Compound & Space group & Functional & Energy relative to the C2/c structure [meV/atom] \\
\hline
SiO2 & P6222 & DFT-PBE & 8.52 \\